Calculated properties

Experiment gives bulk MgGeP2 (sphalerite, F-43m) a band gap of 2.0 eV. At the HSE06@PBE level, the (110) surface of MgGeP2 (I-42d) (6.2 Å film) shows a theoretical band gap of 1.26 eV. According to GGA-PBEsol, Pb2STe (P3m1) (remark: doubtful: the gap is so narrow that the bands may be crossed or inverted) has a theoretical band gap of 0.07 eV.